Calculated properties

DFT-PBE run on Mo2Pt3Pd (Pmm2), (110) surface, 6.7 Å film finished: computed Eg = 0.0 eV